DFT results

Crystal, Symmetry, Case, Functional, Remark, Result
monoclinic Ni4AgPdSn8, C2/m, -2% biaxial strain in the (001) plane, vdW-DF-cx, -, density of states within about 0.4 eV of the Fermi level 0.357 states/eV per atom
Sn2ZnCdTe4, P3m1, +2% biaxial strain in the (0001) plane, rev-vdW-DF2, -, volume 36 Å³ per atom
rhombohedral La4Zn2In, R-3m, -, AM05, doubtful: it includes the strain energy of another functional's geometry, formation energy -0.2 eV per atom
monoclinic CaS2O5, C2/c, -, DFT-PBEsol, -, calculated smallest direct gap 3.921 eV
rhombohedral In2Tl2Al3P7, R3m, -, DFT-PBEsol, doubtful: the gap is so narrow that the bands may be inverted, hole mass (harmonic mean over directions) 0.090 m_e
rhombohedral MnTeS2, R-3m, +2% biaxial strain in the (0001) plane, CHGNet 0.3.0 (machine-learned potential), -, volume 20 Å³ per atom
cubic Laves phase NpIr2, -, -, DFT-HSE06, -, magnetic moment 1.3 μB per atom
cubic NaScRuH6, F-43m, -, PBEsol+U+SOC, -, hole mass (harmonic mean over directions) 4.808 m_e
rhombohedral Mg2Hg5Se2Te5, R3m, -, DFT-r2SCAN, -, volume 33 Å³ per atom
monoclinic Sr3Al2In4, C2/m, -, DFT-PBEsol, doubtful, volume 28 Å³ per atom
tetragonal NaBSe2, I-42d, -, EV93, -, mean electronic relative permittivity 5.699; long-wavelength refractive index (mean over directions) 2.387; birefringence (extraordinary less ordinary index) -0.067
monoclinic CsScSe2, C2/c, -, SOGGA, -, electron effective mass 1.43 electron masses